Zn2CdMg2S5 (No. 119) by LMBJ -> conduction-band effective mass 0.31 m₀
Al2InB2Sb4P (No. 44) by DFT-PBEsol (remark: doubtful) -> conduction-band effective mass 0.31 m₀